{"formula": "Co", "sg": "Fm-3m", "case": "solute Si on the (111) surface, unreconstructed, with the B step (close-packed, with a triangular microfacet), on the vicinal (332) surface with terraces 11.3 Å wide, one Si per 7.3 Å of step, with Si in place of a step-edge Co atom", "xc": "GGA-PBEsol", "local magnetic moment on Si [μB]": 0.1}